## Li4MnF7 (F-43m)
GGA-PBEsol results
atomic volume: 12 Å3/atom